Computed values

Within r2SCAN+U and HSE06, VSnMgF6 [No. 163] is found to have a highest polar longitudinal optical phonon frequency of 531 cm^-1.
MnBr2 [P-3m1] was studied in r2SCAN+U+rVV10 and HSE06, where its highest polar longitudinal optical phonon frequency equals 238 cm^-1.
MnNiLu2O6 [No. 14] was studied in r2SCAN+U and HSE06, where its highest polar longitudinal optical phonon frequency equals 695 cm^-1.
Within r2SCAN and HSE06, NiSnOS [P-1] is found to have a highest polar longitudinal optical phonon frequency of 596 cm^-1.
iron germanium sulfide [No. 62] was studied in r2SCAN and HSE06, where its highest polar longitudinal optical phonon frequency equals 430 cm^-1.
calcium sulfate [No. 180] was studied in r2SCAN, where its highest polar longitudinal optical phonon frequency equals 1231 cm^-1.
Within r2SCAN+U and HSE06, Fe8CoZn3O16 [No. 115] is found to have a highest polar longitudinal optical phonon frequency of 643 cm^-1.
Rb2TeSe2 [No. 36] was studied in r2SCAN and r2SCAN+rVV10, where its highest polar longitudinal optical phonon frequency equals 218 cm^-1.
Within r2SCAN and r2SCAN+rVV10, defect chalcopyrite cadmium gallium telluride is found to have a highest polar longitudinal optical phonon frequency of 225 cm^-1.
Within r2SCAN, AgSiBO4 [No. 82] is found to have a highest polar longitudinal optical phonon frequency of 1137 cm^-1.
AlGaZnS4 [No. 82] was studied in r2SCAN, where its highest polar longitudinal optical phonon frequency equals 481 cm^-1.
CrAuGeSe3 [No. 63] was studied in r2SCAN and PBEsol+U, where its highest polar longitudinal optical phonon frequency equals 275 cm^-1.
ScSrS2F [No. 123] was studied in r2SCAN, where its highest polar longitudinal optical phonon frequency equals 555 cm^-1.
ordered Hg0.5Zn0.5S [No. 26] was studied in r2SCAN, where its highest polar longitudinal optical phonon frequency equals 332 cm^-1.
Zn2GaO2N [Cmc21] was studied in r2SCAN, where its highest polar longitudinal optical phonon frequency equals 739 cm^-1.
alpha-GaPO4 [P3121] was studied in r2SCAN, where its highest polar longitudinal optical phonon frequency equals 1193 cm^-1.
FeBa2SbS5 [No. 62] was studied in r2SCAN+rVV10 and PBEsol+U, where its highest polar longitudinal optical phonon frequency equals 402 cm^-1.
Within r2SCAN and r2SCAN+rVV10, YSbS3 [No. 11] is found to have a highest polar longitudinal optical phonon frequency of 332 cm^-1.
potassium neodymium tungstate [No. 12] was studied in r2SCAN, where its highest polar longitudinal optical phonon frequency equals 954 cm^-1.
InNaK2As2 [No. 72] was studied in r2SCAN and r2SCAN+rVV10, where its highest polar longitudinal optical phonon frequency equals 223 cm^-1.
Within r2SCAN, silver(III) oxide [No. 43] is found to have a highest polar longitudinal optical phonon frequency of 615 cm^-1.
ZnCa3ON2 [No. 123] was studied in r2SCAN, where its highest polar longitudinal optical phonon frequency equals 767 cm^-1.
Within r2SCAN, rhombohedral lanthanum aluminate is found to have a highest polar longitudinal optical phonon frequency of 729 cm^-1.
Rb2Si2S5 [No. 15] was studied in r2SCAN and r2SCAN+rVV10, where its highest polar longitudinal optical phonon frequency equals 643 cm^-1.